At the r2SCAN+U shifted to the HSE06 gap level, ZnFeCrO4 in Imma shows a refractive index at 589 nm (along a) of 2.21, a refractive index at 589 nm (along b) of 2.20 and a refractive index at 589 nm (along c) of 2.21.
According to r2SCAN+rVV10 shifted to the HSE06 gap, Fr2RbBr3 in P-3m1 has a refractive index at 589 nm (across c) of 1.66 and a refractive index at 589 nm (along c) of 1.67.
At the r2SCAN shifted to the HSE06 gap level, Bi2CeLi3 in No. 164 shows a refractive index at 589 nm (across c) of 4.19 and a refractive index at 589 nm (along c) of 3.72.
According to r2SCAN+U shifted to the HSE06 gap, NbNiFrO2F4 in No. 5 has a refractive index at 589 nm (at 11° from c) of 1.71, a refractive index at 589 nm (along b) of 1.74 and a refractive index at 589 nm (at 34° from a) of 1.87.
At the r2SCAN+U shifted to the HSE06 gap level, Na3FeRh2O6 in C2/m shows a refractive index at 589 nm (perpendicular to the ab plane) of 2.07, a refractive index at 589 nm (along a) of 2.46 and a refractive index at 589 nm (along b) of 2.46.
At the r2SCAN shifted to the HSE06 gap level, SrAgP in P63/mmc shows a refractive index at 589 nm (across c) of 3.94 and a refractive index at 589 nm (along c) of 3.38.
At the r2SCAN shifted to the HSE06 gap level, Na3NpO4(OH)2·2H2O in No. 14 shows a refractive index at 589 nm (at 24° from a) of 1.63, a refractive index at 589 nm (along b) of 1.77 and a refractive index at 589 nm (at 47° from c) of 1.81.
According to r2SCAN+rVV10 shifted to the HSE06 gap, Ta2VSe2S4 in Cm has a refractive index at 589 nm (perpendicular to the ab plane) of 2.82, a refractive index at 589 nm (at 14° from b) of 3.31 and a refractive index at 589 nm (at 14° from a) of 3.43.
According to r2SCAN shifted to the HSE06 gap, Zn6O11B3H in No. 161 has a refractive index at 589 nm (across c) of 1.65 and a refractive index at 589 nm (along c) of 1.70.
According to r2SCAN shifted to the HSE06 gap, EuCN2 in No. 62 has a refractive index at 589 nm (along a) of 2.18, a refractive index at 589 nm (along b) of 2.09 and a refractive index at 589 nm (along c) of 2.43.
According to r2SCAN+rVV10 shifted to the HSE06 gap, (H3O)2C2O2N8 in No. 12 has a refractive index at 589 nm (along b) of 1.47, a refractive index at 589 nm (nearly perpendicular to the ab plane) of 2.00 and a refractive index at 589 nm (at 9° from a) of 2.04.
At the r2SCAN+U shifted to the HSE06 gap level, CoNdB5O10 in No. 14 shows a refractive index at 589 nm (at 12° from a) of 1.75, a refractive index at 589 nm (along b) of 1.78 and a refractive index at 589 nm (at 53° from c) of 1.79.
At the r2SCAN+U shifted to the HSE06 gap level, K2CoPd2O6 in C2/m shows a refractive index at 589 nm (perpendicular to the ab plane) of 2.24, a refractive index at 589 nm (along b) of 2.84 and a refractive index at 589 nm (along a) of 2.85.
According to r2SCAN shifted to the HSE06 gap, Pr4Si2O7Se3 in No. 141 has a refractive index at 589 nm (across c) of 2.38 and a refractive index at 589 nm (along c) of 2.37.
At the r2SCAN shifted to the HSE06 gap+SOC level, PbInSeI in R3m shows a refractive index at 589 nm (across c) of 3.82 and a refractive index at 589 nm (along c) of 4.08.
According to r2SCAN+rVV10 shifted to the HSE06 gap, C22H18Cl4O4 in No. 12 has a refractive index at 589 nm (along b) of 1.04, a refractive index at 589 nm (at 10° from c) of 1.97 and a refractive index at 589 nm (nearly perpendicular to the bc plane) of 3.92.
At the r2SCAN+rVV10 shifted to the HSE06 gap level, C13H8O3S in C2/c shows a refractive index at 589 nm (at 33° from c) of 1.61, a refractive index at 589 nm (along b) of 2.12 and a refractive index at 589 nm (at 17° from a) of 2.17.
At the r2SCAN+rVV10 shifted to the HSE06 gap level, C18H14ClF3O2 in No. 4 shows a refractive index at 589 nm (along b) of 1.59, a refractive index at 589 nm (at 15° from a) of 1.76 and a refractive index at 589 nm (at 11° from c) of 1.86.
At the r2SCAN+U shifted to the HSE06 gap level, Cr3NiP6Te2O24 in No. 1 shows a refractive index at 589 nm (at 6° from a) of 1.90, a refractive index at 589 nm (at 25° from b) of 1.92 and a refractive index at 589 nm (nearly perpendicular to the ab plane) of 2.08.
At the r2SCAN shifted to the HSE06 gap level, Nb4SrO11 in No. 182 shows a refractive index at 589 nm (across c) of 2.29 and a refractive index at 589 nm (along c) of 2.38.
At the r2SCAN+rVV10 shifted to the HSE06 gap level, LiK2Te2 in No. 12 shows a refractive index at 589 nm (at 41° from a) of 2.13, a refractive index at 589 nm (along b) of 2.13 and a refractive index at 589 nm (at 23° from c) of 3.47.
According to r2SCAN shifted to the HSE06 gap+SOC, Sr2LaPaO6 in P21/c has a refractive index at 589 nm (nearly perpendicular to the ab plane) of 1.91, a refractive index at 589 nm (along b) of 1.93 and a refractive index at 589 nm (at 4° from a) of 1.93.
At the r2SCAN shifted to the HSE06 gap level, LaOF in No. 62 shows a refractive index at 589 nm (along a) of 1.83, a refractive index at 589 nm (along b) of 1.85 and a refractive index at 589 nm (along c) of 1.82.
At the r2SCAN shifted to the HSE06 gap level, RhBaAsO6 in No. 149 shows a refractive index at 589 nm (across c) of 2.38 and a refractive index at 589 nm (along c) of 2.32.